- TiSnTe4 [P2/m], at 4 GPa: PBE+D3(BJ) cell length a 5.961 Å, b lattice parameter 3.718 Å, c-axis lattice parameter 7.152 Å, ρ_calc 7.104 g cm⁻³, average nearest-neighbour interatomic distance 2.761 Å, average distance from the Te site to its 3 nearest neighbors 2.831 Å
- ordered InSe0.5S0.5 [P3m1, trigonal], pressure: 1.5 GPa: PBE+D3(BJ) cell length a 3.917 Å, c-axis lattice parameter 15.93 Å, ρ_calc 5.344 g cm⁻³, average nearest-neighbour interatomic distance 2.582 Å, distance from sulfur to the closest atom in its first coordination shell 2.534 Å, longest center-to-vertex distance in the S coordination polyhedron 2.535 Å